According to PBEsol, half-Heusler LiNZn has a Poisson's ratio (Voigt–Reuss–Hill average) of 0.206, a polycrystalline P-wave velocity of 7.087 km s⁻¹, a transverse sound velocity v$_{t}$ of the polycrystalline aggregate of 4.315 km s⁻¹ and a Debye temperature from elastic constants of 669.9 K.
According to vdW-DF3-opt2, AlCu$_{2}$Ta (No. 225) has a Poisson's ratio (Voigt–Reuss–Hill average) of 0.383, a polycrystalline P-wave velocity of 4.772 km s⁻¹, a transverse sound velocity v$_{t}$ of the polycrystalline aggregate of 2.076 km s⁻¹ and a Debye temperature from elastic constants of 290.5 K.
At the r2SCAN level, B2 AlSc (No. 221) shows a Poisson's ratio (Voigt–Reuss–Hill average) of 0.257.
According to PBEsol, ordered RbHg$_{0.5}$Zn$_{0.5}$F$_{3}$ (No. 225) has a Poisson's ratio (Voigt–Reuss–Hill average) of 0.350, a polycrystalline P-wave velocity of 4.159 km s⁻¹, a transverse sound velocity v$_{t}$ of the polycrystalline aggregate of 1.995 km s⁻¹ and a Debye temperature from elastic constants of 264.6 K.
At the PBEsol level, AsCaMn$_{2}$N (No. 63) (remark: not the ground state) shows a Poisson's ratio (Voigt–Reuss–Hill average) of 0.285, a polycrystalline P-wave velocity of 6.489 km s⁻¹, a transverse sound velocity v$_{t}$ of the polycrystalline aggregate of 3.559 km s⁻¹ and a Debye temperature from elastic constants of 498.2 K.
At the vdW-DF-C09 level, ClLaSe (No. 216) shows a Poisson's ratio (Voigt–Reuss–Hill average) of 0.363, a polycrystalline P-wave velocity of 4.176 km s⁻¹, a transverse sound velocity v$_{t}$ of the polycrystalline aggregate of 1.935 km s⁻¹ and a Debye temperature from elastic constants of 213.8 K.
According to PBEsol, Co$_{3}$Fe$_{6}$Ni (No. 38) has a Poisson's ratio (Voigt–Reuss–Hill average) of 0.322, a polycrystalline P-wave velocity of 6.122 km s⁻¹, a transverse sound velocity v$_{t}$ of the polycrystalline aggregate of 3.139 km s⁻¹ and a Debye temperature from elastic constants of 471.4 K.
According to HSE06, Cl$_{6}$FrKTi (No. 216) has a Poisson's ratio (Voigt–Reuss–Hill average) of 0.407, a polycrystalline P-wave velocity of 2.031 km s⁻¹, a transverse sound velocity v$_{t}$ of the polycrystalline aggregate of 0.804 km s⁻¹ and a Debye temperature from elastic constants of 86.52 K.
At the HSE06 level, CsF$_{6}$Ta (No. 225) shows a Poisson's ratio (Voigt–Reuss–Hill average) of 0.350.
At the PET-OMAD-S (machine-learned potential) level, CoGa (No. 166) shows a Poisson's ratio (Voigt–Reuss–Hill average) of 0.349, a polycrystalline P-wave velocity of 5.310 km s⁻¹, a transverse sound velocity v$_{t}$ of the polycrystalline aggregate of 2.559 km s⁻¹ and a Debye temperature from elastic constants of 379.9 K.
At the PBEsol level, TiTaSi2 (Immm) shows a Poisson's ratio (Voigt–Reuss–Hill average) of 0.293, a polycrystalline P-wave velocity of 5.846 km s⁻¹, a transverse sound velocity v$_{t}$ of the polycrystalline aggregate of 3.164 km s⁻¹ and a Debye temperature from elastic constants of 428.1 K.
According to PBEsol, PdPtTi$_{6}$ (No. 200) has a Poisson's ratio (Voigt–Reuss–Hill average) of 0.343, a polycrystalline P-wave velocity of 5.472 km s⁻¹, a transverse sound velocity v$_{t}$ of the polycrystalline aggregate of 2.674 km s⁻¹ and a Debye temperature from elastic constants of 358.5 K.
According to r2SCAN, CaAs2 (P21/m) has a Poisson's ratio (Voigt–Reuss–Hill average) of 0.238, a polycrystalline P-wave velocity of 4.538 km s⁻¹, a transverse sound velocity v$_{t}$ of the polycrystalline aggregate of 2.662 km s⁻¹ and a Debye temperature from elastic constants of 308.5 K.
At the HSE06 level, V6WSn (Pm-3) shows a Poisson's ratio (Voigt–Reuss–Hill average) of 0.318, a polycrystalline P-wave velocity of 6.006 km s⁻¹, a transverse sound velocity v$_{t}$ of the polycrystalline aggregate of 3.101 km s⁻¹ and a Debye temperature from elastic constants of 425.8 K.
According to PBEsol, TaTiW2 (P2/m) has a Poisson's ratio (Voigt–Reuss–Hill average) of 0.354, a polycrystalline P-wave velocity of 4.675 km s⁻¹, a transverse sound velocity v$_{t}$ of the polycrystalline aggregate of 2.221 km s⁻¹ and a Debye temperature from elastic constants of 294.6 K.
At the PBEsol level, AgCu$_{4}$Ta (No. 216) shows a Poisson's ratio (Voigt–Reuss–Hill average) of 0.297, a polycrystalline P-wave velocity of 5.114 km s⁻¹, a transverse sound velocity v$_{t}$ of the polycrystalline aggregate of 2.750 km s⁻¹ and a Debye temperature from elastic constants of 388.9 K.
According to BEEF-vdW, V3PtN (Pm-3m) has a Poisson's ratio (Voigt–Reuss–Hill average) of 0.287, a polycrystalline P-wave velocity of 6.405 km s⁻¹, a transverse sound velocity v$_{t}$ of the polycrystalline aggregate of 3.502 km s⁻¹ and a Debye temperature from elastic constants of 504.4 K.
At the r2SCAN level, CGa$_{2}$Gd$_{6}$O (No. 225) shows a Poisson's ratio (Voigt–Reuss–Hill average) of 0.220, a polycrystalline P-wave velocity of 4.368 km s⁻¹, a transverse sound velocity v$_{t}$ of the polycrystalline aggregate of 2.616 km s⁻¹ and a Debye temperature from elastic constants of 304.9 K.
At the r2SCAN level, CsCl-type RuSc shows a Poisson's ratio (Voigt–Reuss–Hill average) of 0.330, a polycrystalline P-wave velocity of 5.573 km s⁻¹, a transverse sound velocity v$_{t}$ of the polycrystalline aggregate of 2.810 km s⁻¹ and a Debye temperature from elastic constants of 369.4 K.
At the PBEsol level, Ba2GaSi (Amm2) shows a Poisson's ratio (Voigt–Reuss–Hill average) of 0.254, a polycrystalline P-wave velocity of 3.184 km s⁻¹, a transverse sound velocity v$_{t}$ of the polycrystalline aggregate of 1.828 km s⁻¹ and a Debye temperature from elastic constants of 190.7 K.
At the PBEsol level, NiRhV$_{6}$ (No. 200) shows a Poisson's ratio (Voigt–Reuss–Hill average) of 0.297, a polycrystalline P-wave velocity of 6.951 km s⁻¹, a transverse sound velocity v$_{t}$ of the polycrystalline aggregate of 3.736 km s⁻¹ and a Debye temperature from elastic constants of 532.3 K.
At the HSE06 level, Sn4BN3 (Pm-3m) shows a Poisson's ratio (Voigt–Reuss–Hill average) of 0.250, a polycrystalline P-wave velocity of 6.011 km s⁻¹, a transverse sound velocity v$_{t}$ of the polycrystalline aggregate of 3.472 km s⁻¹ and a Debye temperature from elastic constants of 479.2 K.
According to PBEsol, Y2AuCu (Amm2) has a Poisson's ratio (Voigt–Reuss–Hill average) of 0.405, a polycrystalline P-wave velocity of 3.570 km s⁻¹, a transverse sound velocity v$_{t}$ of the polycrystalline aggregate of 1.427 km s⁻¹ and a Debye temperature from elastic constants of 171.7 K.
According to HSE06, Co$_{2}$LaN$_{2}$Sr (No. 115) has a Poisson's ratio (Voigt–Reuss–Hill average) of 0.312, a polycrystalline P-wave velocity of 5.582 km s⁻¹, a transverse sound velocity v$_{t}$ of the polycrystalline aggregate of 2.917 km s⁻¹ and a Debye temperature from elastic constants of 384.5 K.
According to PBEsol, LuAgZn2 (Fm-3m) has a Poisson's ratio (Voigt–Reuss–Hill average) of 0.348, a polycrystalline P-wave velocity of 3.657 km s⁻¹, a transverse sound velocity v$_{t}$ of the polycrystalline aggregate of 1.767 km s⁻¹ and a Debye temperature from elastic constants of 230.0 K.
At the PBEsol level, INaO$_{6}$Ra$_{2}$ (No. 225) shows a Poisson's ratio (Voigt–Reuss–Hill average) of 0.260, a polycrystalline P-wave velocity of 4.319 km s⁻¹, a transverse sound velocity v$_{t}$ of the polycrystalline aggregate of 2.458 km s⁻¹ and a Debye temperature from elastic constants of 329.2 K.
At the PBEsol level, ordered W$_{0.5}$Mo$_{0.5}$Ru (No. 65) shows a Poisson's ratio (Voigt–Reuss–Hill average) of 0.314, a polycrystalline P-wave velocity of 5.983 km s⁻¹, a transverse sound velocity v$_{t}$ of the polycrystalline aggregate of 3.116 km s⁻¹ and a Debye temperature from elastic constants of 426.2 K.
At the LDA level, InRh$_{7}$ (No. 225) shows a Poisson's ratio (Voigt–Reuss–Hill average) of 0.282, a polycrystalline P-wave velocity of 6.137 km s⁻¹, a transverse sound velocity v$_{t}$ of the polycrystalline aggregate of 3.380 km s⁻¹ and a Debye temperature from elastic constants of 467.2 K.
At the LDA level, ordered Ta$_{0.25}$Nb$_{0.75}$C (No. 221) shows a Poisson's ratio (Voigt–Reuss–Hill average) of 0.238, a polycrystalline P-wave velocity of 8.034 km s⁻¹, a transverse sound velocity v$_{t}$ of the polycrystalline aggregate of 4.710 km s⁻¹ and a Debye temperature from elastic constants of 702.9 K.
According to HSE12, O$_{4}$PbZn$_{2}$ (No. 227) has a Poisson's ratio (Voigt–Reuss–Hill average) of 0.368, a polycrystalline P-wave velocity of 5.328 km s⁻¹, a transverse sound velocity v$_{t}$ of the polycrystalline aggregate of 2.437 km s⁻¹ and a Debye temperature from elastic constants of 356.9 K.
According to PBEsol, IrSbTe (No. 198) has a Poisson's ratio (Voigt–Reuss–Hill average) of 0.248, a polycrystalline P-wave velocity of 4.763 km s⁻¹, a transverse sound velocity v$_{t}$ of the polycrystalline aggregate of 2.757 km s⁻¹ and a Debye temperature from elastic constants of 325.7 K.
At the PBEsol level, IrSiTa (No. 216) shows a Poisson's ratio (Voigt–Reuss–Hill average) of 0.328, a polycrystalline P-wave velocity of 5.170 km s⁻¹, a transverse sound velocity v$_{t}$ of the polycrystalline aggregate of 2.617 km s⁻¹ and a Debye temperature from elastic constants of 339.2 K.